DFT results

We ran r2SCAN with semicore states on a Zn atom (bonded to 4 O at 1.90 to 2.21 Å) in low-density a-InGaZnO4 (ρ = 4.75 g/cm³) (pristine structure from quench run 2) (remark: such values missed their lab check; a learned potential made the glass) and found that its quadrupole coupling C_Q of ⁶⁷Zn is 37.7 MHz. When a Zn atom (bonded to 4 O; 3.30 Å from the defect) at interstitial H (charge -1; as a hydroxyl; nearest metals Zn at 2.4 Å, Zn at 2.5 Å, Zn at 2.6 Å, Zn at 2.6 Å and Zn at 2.7 Å) in amorphous In-Zn mixed oxide with a molar In-to-Zn ratio of 1:3 is calculated with LAK on r2SCAN geometries (remark: such values missed their lab check; a learned potential made the glass; it may ionize in a larger cell; metals trap two of the electrons, and in HSE06 such forms are almost never as stable as charge +1), the quadrupole coupling C_Q of ⁶⁷Zn is 21.5 MHz.